DFT results

Compound	Symmetry	Case	Method	Result
CsVS3	-	(100) film, ~10 Å thick, indexed on the ordered crystal's axes, outermost S replaced by O	MS1	max. atomic spin moment m_s 1.166 Bohr magnetons
PbO2	Pnma	-	WC	average DOS within approximately ±0.4 eV of the Fermi level 0.596 states/eV per atom
Li2Cd2PSb	R3m, no. 160	V_Li^× (4-fold site), 24-atom supercell	r2SCAN meta-GGA	mean outward NN displacement Δr around the defect -0.008 angstrom; maximum host-atom displacement Δr_max 0.111 angstrom
AlSiS3	P-31m, no. 162	-	DFT (PBEsol)	average electron effective mass 0.43 m₀